formula	system	functional	remark	electronic reaction energy [eV]	reaction free energy with each gas at 1 bar (200 °C) [eV]	reaction free energy with each gas at 1 bar (300 °C) [eV]	reaction free energy with each gas at 1 bar (400 °C) [eV]
the reaction MoOCl3(g) + 3/2 CH3OH(g) → Mo(s) + 3/2 HCHO(g) + 1/2 O2(g) + 3 HCl(g)	-	rev-vdW-DF2	this method missed its lab check, putting depositions too far uphill	4.59	2.80	2.51	2.22
the reaction Ru(acac)2(CO)2(g) + 2 SiH(CH3)3(g) → Ru(s) + 2 SiH3OC(CH3)(CHC(CH3)(O))(g) + 7/2 C2H4(g) + CO2(g)	acac: acetylacetonate	r2SCAN+rVV10//rev-vdW-DF2	this method missed its lab check, putting depositions too far uphill	5.48	2.71	2.22	1.73